## clean Si0.5Ge0.5(001)-(2×1) surface, pseudomorphically strained to Si (−2.0% strain), reaction AsH3(g) → AsH2* + H* (dissociative adsorption; AsH2 goes to the Si atom and H to the Ge atom) at the two atoms of one dimer (bare Si and bare Ge), 2.36 nm² surface cell
r2SCAN+rVV10 results
remark: one random arrangement of the alloy
zero-point vibrational energy (ZPVE) correction to the barrier height, measured from the adsorbed state: -0.09 eV
zero-point energy correction to the transition-state energy relative to the separated reactants: -0.02 eV
zero-point correction to E_ads before reaction: 0.08 eV
change in zero-point energy from the separated reactants to the product: 0.05 eV

## amorphous ternary oxide containing indium and gallium in a mole ratio of 1 to 2, O atom (bonded to 1 In and 2 Ga; 3.56 Å from the defect) at an O vacancy (charge 0; the missing O was bonded to 1 In and 2 Ga; nearest metals Ga at 1.2 Å, In at 2.2 Å, Ga at 2.6 Å, Ga at 2.8 Å and Ga at 3.5 Å)
r2SCAN meta-GGA results
remark: such values missed their lab check; a learned potential made the glass; the sign means little, as η is near 1
¹⁷O quadrupolar coupling constant C_Q: 2.22 MHz
quadrupolar asymmetry: 0.99

## bare amorphous Al2O3, reaction AlCl3* + TMEDA(g) → AlCl3(TMEDA)* (TMEDA = tetramethylethylenediamine) at a top Al atom (originally bonded to 3 O), 1.11 nm² cell
RPBE//r2SCAN+rVV10 results
remark: not checked against measurements; a state may be metastable; crowded by its periodic images; one patch of a glass that a learned potential made
reaction energy of the ligand's uptake: 0.84 eV

## RP Ba4Ti3O10, biaxially strained (001) film (+2%), Fmm2 phase
DFT-LDA results
remark: not checked against measurements
energy of the strained cell relative to the stress-free cell: 110.1 meV per formula unit
mean in-plane stress (positive for tension): 3.5 GPa